First-principles data

| Compound | Space group | Case | Theory | Remark | Result |
|---|---|---|---|---|---|
| hydrolysis of the Si-Si bond in Si(SiH₃)₂(OH)-SiH₃ (a cluster model of silicon) in aqueous solution | - | 1 further explicit water, in pure water, direct path with no adduct | r²SCAN-D4/SMD//B3LYP-D4 | this method missed its lab check; the change with temperature is unreliable | log10 of the Eyring rate per bond in s⁻¹ (80 °C, in pure water) -7.0; log10 of the Eyring rate per bond in s⁻¹ (160 °C, in pure water) -4.7 |
| hydrogen transfer from cyclo[C(CH₃)(SiH₃)CHCHCHCH]* to the Sc/Si-terminated ScSi(010) surface (forming cyclo[C(CH₃)(SiH₂)CHCHCHCH]* + H*, axes c < a < b) | - | - | rev-vdW-DF2 | the program warned about an electronic state; it probably has a faster way to split | Si-H distance in the transition state (breaking bond) 2.67 Å; magnitude of the transition state's imaginary frequency (rigid slab) 426 cm-1; net Bader charge on the adsorbate in the transition state -1.35 e; zero-point correction to the forward barrier -0.07 eV |
| hexagonal BN | - | V_N center, lattice parameters fixed at measured values, defect charge 0, total spin 1/2, approximate point group Cs | DD-PBE0 on HSE06 geometries | - | net spin on all the B atoms 0.87 electrons; net spin on all the N atoms 0.13 electrons |
| gaseous SiEt(OMe)2 | - | name: ethyldimethoxosilicon | CCSD(T)//ωB97X-D3(BJ) | not checked against measurements | vertical ionization energy 7.18 eV; adiabatic ionization energy 5.85 eV; vertical electron affinity 0.44 eV; adiabatic electron affinity 1.21 eV; anion vertical detachment energy 1.94 eV |
| (111) surface of cubic bixbyite Y₂O₃, initially clean, after substitution of 2 Cl for each of 6.2 O atoms per nm² | - | surface unit cell of 1.94 nm² | HSE06//r²SCAN+rVV10 | a rebuilt layer, which a real surface needn't reach | highest occupied level of the slab's upper half (relative to vacuum) -8.85 eV; lowest unoccupied level of the slab's upper half (relative to vacuum) -3.46 eV |
| the reactant complex of the gas-phase reaction Si(CH3)3(NHSi(CH3)3) + Si(OH)3(Si(OH)3) → Si(CH3)3(Si(OH)3) + Si(CH3)3(NHSi(OH)3) | - | singlet; second reactant: a molecular model of an oxygen vacancy, which is an Si-Si bond; surface modeled: silica | ωB97X-D3(BJ) | - | Si-N distance (bond that the reaction forms) 4.01 Å; Si-N Mayer bond order (bond that the reaction forms) 0.00 |
| non-crystalline HfO₂ with 6.7 F atoms per square nanometre | - | reaction Hf* + 4 F* + 3 H2(g) → Hf vacancy + HfH3F(g) + 3 HF(g) at a top Hf atom (originally bonded to 5 F and 1 O), surface unit cell of 1.19 nm² | r²SCAN+rVV10 | this method missed its lab check on which materials etch; one patch of a glass that a learned potential made; the surface is metastable, as it has a lower form | overall reaction energy per atom removed 11.31 eV |
| orthorhombic TiSi₂ | #70 | V_Si center, lattice parameters ordered a < b < c | PBEsol | the same calculation in r2SCAN missed its lab check on diffusion in compounds | effective formation energy (stoichiometric crystal at 300 °C) 2.73 eV |
| adsorbed Al(CH₃)₂ on the Al/Ni-terminated (110) surface of NiAl at a cyclopentadienyl precoverage of 3.7 nm⁻² | - | 1.64 nm² surface supercell | rev-vdW-DF2 | an adsorbed state may be short-lived | net Bader charge on the adsorbate 0.53 e; work function change on adsorption 0.18 eV; highest harmonic wavenumber of the adsorbate 3041 cm-1 |
| Si₀.₇₅Ge₀.₂₅(001)/SiO₂ interface with Si₀.₇₅Ge₀.₂₅ pseudomorphically strained to Si | - | Si dangling bond (backed by two Si and one Ge, a model of the Pb1 centre) near the interface, 1.0 Å into the Si0.75Ge0.25 from interface 1, total charge 0, reaction: Si• + HF → Si-F + H | HISS | one path at one site in one model; an end point may not be fully relaxed; not checked against measurements | energy of the final state relative to the neutral dangling bond alone and HF in the gas 0.50 eV; reaction energy from separated reactants to separated products 0.49 eV |
| dissociative electron attachment to gas-phase GaH₂ yielding H⁻ and GaH | - | - | r²SCAN-D4//ωB97X-D3(BJ) | not checked against measurements | thermochemical threshold energy at 0 K 1.17 eV |
| one W atom on free-standing pristine monolayer 1H-WSe2, at 2% biaxial tension | - | - | RPBE on r²SCAN+rVV10 geometries | the same calculation in r2SCAN+rVV10 missed its lab check; a lower state that displaces an atom of the sheet isn't counted | binding energy (at its deepest site, against the free atom, positive if bound) 2.92 eV |
| Co(0001) (clean surface) | - | S atom (bonded to 3 Co of the surface) of reacted H2S (split into S (on Co) and 2 × H (on Co)), adsorbed at a surface density of 1.19 × 10¹⁴ per cm² | r²SCAN+rVV10 | other products may be lower | shortest bond length S-Co (to the surface) 2.14 Å; longest bond length S-Co (to the surface) 2.21 Å; height above the adsorbate-free surface's top heavy atom 1.8 Å |
| wurtzite AlN | - | O_N–O_N, lowest-energy configuration for each charge state | DD-r²SCAN | the pair may not be bound; not checked against measurements | relaxation volume (charge +2, Fermi level at the valence band top) -1.2 Å³; relaxation volume (charge +2, Fermi level at the conduction band bottom) 12.8 Å³; slope of the formation energy with tensile biaxial strain in the (001) plane (charge +2, Fermi level at the valence band top) 213 meV/%; slope of the formation energy with tensile strain under uniaxial stress along [100] (charge +2, Fermi level at the valence band top, minimum over orientations) 72 meV/%; slope of the formation energy with tensile strain under uniaxial stress along [100] (charge +2, Fermi level at the valence band top, maximum over orientations) 78 meV/% |
| Al(CH₃)₃_ads → Al(CH₃)₂_ads + CH₃_ads on CuAl₂(001) (θ phase, Al termination, 21.9 preadsorbed Cu/nm²) | - | 1.46 nm² surface supercell | optB88-vdW//rev-vdW-DF2 | this method puts whole depositions too far uphill; the surface itself rearranges; the layer rearranges into a lower form than its reference; an adsorbed state may be short-lived; the layer has a lower arrangement that the search missed; the layer is metastable; the products may have a lower form, or attract | reaction energy (each species adsorbed separately) 0.78 eV |
| tetragonal SnO | - | Be_Sn center, each chemical potential set to the energy per atom of the pure element | HSE06 | an unsure finite-size correction; not checked against measurements | formation energy with Fermi level in mid gap -1.51 eV; most stable charge with Fermi level in mid gap 0.00 e; formation energy with Fermi level at valence band top (charge 0) -1.51 eV |
| SiBr₂Cl₂_ads → SiBr₂Cl_ads + Cl_ads on silicon-terminated tetragonal MoSi₂(112) | - | - | harmonic transition-state theory on RPBE//rev-vdW-DF2 | the reactant is unbound in this method, so this means little | log10 of the forward rate constant in s⁻¹ (200 °C) 4.8; log10 of the forward rate constant in s⁻¹ (300 °C) 6.4; log10 of the forward rate constant in s⁻¹ (400 °C) 7.5 |
| amorphous InGaZnO4 with 6.9 OH per nm² | - | reaction HfCl4 → HfCl3* + Cl* at a full inhibitor layer of butanethiol (bound by BuSH + OH* → C4H9S* + H2O; 5.2 per nm²), 1.16 nm² cell | HSE06-D3(BJ)//r²SCAN+rVV10 | not checked against measurements; a surface atom is drawn up, over an unknown barrier; one patch of a glass that a learned potential made; the slab has a lower form; the top may be a constrained point on the way into the layer | transition-state energy (relative to the separated reactants) 0.44 eV; shift of the transition-state energy by the inhibitor (inhibited less uninhibited surface, each at its best site) 2.30 eV |
| otherwise H-covered Si0.5Ge0.5(001)-2×1, strained to the lattice of Si (−2.0%) | - | reaction SiH2Cl2(g) → SiH2Cl* + Cl* (dissociative adsorption) at the two atoms of one dimer (bare Ge and bare Ge), 2.36 nm² cell | HSE06-D3(BJ)//r²SCAN+rVV10 with a ωB97M-V cluster correction | r2SCAN+rVV10 missed its lab check on barriers; one random arrangement of the alloy | activation barrier (from the adsorbed state) 0.57 eV; transition-state energy (relative to the separated reactants) -0.01 eV; reverse barrier 1.67 eV; overall barrier (largest rise from any state to a later one) 0.57 eV |
| cleavage of the Si–O bond by aqueous F⁻ in the Si(OH)F₂-OSiH₃ cluster model of SiO₂ | - | 1 M etchant, 6 more waters treated explicitly, associative channel | r²SCAN-D4/SMD//B3LYP-D4 | this method missed its lab check | Gibbs energy of the reactant complex relative to the separated reactants (25 °C) 1.0 kJ/mol; Gibbs energy of the first intermediate relative to the separated reactants (adduct, 25 °C) -18.2 kJ/mol; Gibbs energy of the second transition state relative to the separated reactants (Si-O forms, 25 °C) 8.5 kJ/mol; Gibbs energy of the second intermediate relative to the separated reactants (adduct, 25 °C) -4.4 kJ/mol; Gibbs energy of the third intermediate relative to the separated reactants (adduct, 25 °C) 23.1 kJ/mol; Gibbs energy of the fourth intermediate relative to the separated reactants (adduct, 25 °C) 14.3 kJ/mol |
| unmodified iridium (111) | - | ordered monolayer of the thiol C12H26S (R-SH → RS* + ½ H2, R = dodecyl) | rev-vdW-DF2 | not checked against measurements; a thicker slab probably binds a little more strongly; a small difference, which magnifies errors | reaction energy per added molecule (on going from 3.93 to 4.49 per nm², negative if favourable) -2.5 eV; reaction energy per added molecule (on going from 4.49 to 5.24 per nm², negative if favourable) -1.4 eV |
| the gas-phase dissociative electron attachment e⁻ + CF2ICF2I → CF2I⁻ + CF2I | - | parent molecule: tetrafluoro-1,2-diiodoethane | ωB97M-V//ωB97X-D3(BJ) | not checked against measurements | thermochemical threshold energy at 0 K 1.15 eV |
| the gas-phase reaction TaF5(PMe3) → TaF5 + PMe3 | - | - | ωB97M-V//PBE0-D3(BJ) | not checked against measurements | bond dissociation enthalpy at 298 K 119.5 kJ/mol; Gibbs energy of reaction at 298 K and 1 bar 77 kJ/mol; Gibbs energy of reaction at 500 K and 1 bar 47 kJ/mol; Gibbs energy of reaction at 700 K and 1 bar 17 kJ/mol |
| Al(CH3)2Cl/InAs(110) (clean surface) | - | adsorbed as the whole molecule, 0.64 per square nanometre | RPBE-D3//r²SCAN+rVV10 | the same calculation in r2SCAN+rVV10 missed its lab check; counts from the monomer, though the vapour can be largely dimers | adsorption energy (negative if bound) -1.32 eV |
| gaseous AsCl2Br | - | - | PBE0-D3(BJ) | - | As-Cl distance (centre to ligand) 2.170 Å; As-Br distance (centre to ligand) 2.329 Å; intrinsic atomic orbital charge on the central As 0.75 e; Bader charge on the central As 1.28 e |
| bare Mo(110) | - | reaction MoO2Cl2 → MoO2Cl* + Cl* at a full inhibitor layer of trimethylamine (bound by NMe3 → C3H8N* + ½ H2; 3.3 per nm²), less one molecule per cell,, 1.54 nm² cell | optB88-vdW//r²SCAN+rVV10 | not checked against measurements; an unconfirmed saddle; its electronic state is in doubt | transition-state energy (relative to the separated reactants) -4.43 eV |
| a 5-atom Mo cluster on bare Si(100), with buckled dimers (p(2×2)) | - | lowest form found, unreacted with the surface | rev-vdW-DF2 | the same calculation in r2SCAN+rVV10 missed its lab check; an atom lies within the surface; rests on an intact structure that is metastable against reacting with the surface; a cluster reacted with the surface in this method; the flat form isn't level | binding energy per atom against isolated adatoms (positive if bound) 0.49 eV; energy per atom relative to the bulk metal 1.29 eV; binding energy per atom against free atoms (positive if bound) 5.47 eV; energy to split into adsorbed clusters of 3 and 2 atoms 1.17 eV |
| EtSH adsorbed on hydroxylated hexagonal La2O3(0001), with 10.0 OH per nm² | - | adsorbed as the whole molecule, 0.83 per square nanometre | r²SCAN+rVV10 | one of several forms of this termination; the surface is metastable, as it has a lower form; at best metastable, as a reacted form is lower in r2SCAN+rVV10 | shortest bond from adsorbate S to surface La 3.58 Å; shortest hydrogen bond (S-H···O, from the adsorbate's H to the acceptor) 1.96 Å; largest change in S-H bond length on adsorption 0.024 Å; largest change in S-C bond length on adsorption 0.010 Å |
| the gas-phase dissociative electron attachment e⁻ + Mo(NH3) → Mo⁻ + NH3 | - | - | B2GP-PLYP-D3(BJ)//ωB97X-D3(BJ) | not checked against measurements; a ground state's spin is unsure | thermochemical threshold energy at 0 K -0.31 eV |
| amorphous oxide with a metal composition of In:Ga:Zn = 3:1:2 | - | Zn atom (bonded to 3 O; to 4 O without the defect; 1.93 Å from the defect) at an O vacancy (charge 0; the missing O was bonded to 1 In, 1 Ga and 2 Zn; nearest metals Ga at 1.7 Å, Zn at 1.8 Å, Zn at 1.9 Å, In at 2.6 Å and Ga at 3.3 Å) | r2SCAN | such values missed their lab check; a learned potential made the glass | quadrupole coupling C_Q of ⁶⁷Zn -18.1 MHz; field-gradient asymmetry η 0.77 |
| amorphous-phase ZrO₂ | - | reaction Zr-O + HCl → Zr-Cl + H-O of one molecule with one Zr-O bond, for one representative 2.18 Å Zr–O bond, attacked Zr coordinated by 7 O, leaving O by 3 Zr, at 102° and 103° to the breaking bond | r²SCAN+rVV10 | this method missed its lab check on reaction energies; a learned potential made the glass; other bonds change too; the search is unsure in glasses with a metal; the molecule splits at another bond first; the attacked bond doesn't fully break | free energy of reaction (each gas at 1 bar, 25 °C) 1.53 eV; free energy of reaction (each gas at 1 bar, 400 °C) 2.13 eV; free energy of reaction (each gas at 1 bar, 900 °C) 2.90 eV |
| a-In-Ga-O (cation ratio In:Ga = 3:1) | - | In atom (neighbours O at 2.07, 2.09, 2.11, 2.13 and 2.36 Å; nearest metal In at 3.26 Å; 1.96 Å from the defect) at an O vacancy holding one H (charge 0; as H on metal; the missing O was bonded to 4 In; nearest metals In at 1.9 Å, In at 2.0 Å, In at 2.4 Å, In at 3.8 Å and In at 3.8 Å) | r2SCAN | not checked against measurements; a learned potential made the glass; it may ionize in a larger cell; this method's Ga and In couplings were 30 to 70% too small in two measured radicals; the isotropic part lacks core polarization; this form is never the stable one in HSE06 | isotropic ¹¹⁵In hyperfine coupling 442 MHz; principal ¹¹⁵In hyperfine value (smallest in size) 423 MHz; principal ¹¹⁵In hyperfine value (middle in size) 427 MHz; principal ¹¹⁵In hyperfine value (largest in size) 476 MHz |